| formula | symmetry | system | functional | remark | result |
|---|---|---|---|---|---|
| Be<sub>4</sub>SeTe<sub>3</sub> | P-4m2 | P-on-Se substitution, 1 out of 8 | r2SCAN | doubtful | substitutional energy 1.9 eV |
| orthorhombic CuGeO3 | Pmma | Sb substituting for Cu, 1 in 8 | r²SCAN+D3(BJ) | not the ground state; doubtful | substitutional energy 0.2 eV |
| calcite-type AlBO<sub>3</sub> | - | Mn-on-Al substitution, 1 out of 8 | PBEsol | - | net spin magnetisation per cell 4 μ_B; highest spin moment of any atom 3.634 μ_B |
| intermetallic SrPd<sub>3</sub>Ag<sub>2</sub> | P6/mmm | - | r2SCAN | - | a-axis length 5.525 Å; c-axis length 4.465 Å; density ρ 8.759 g/cm^3; mean nearest-neighbour distance 2.818 Å; Ag–neighbour distance averaged over the 6 closest atoms 2.744 Å |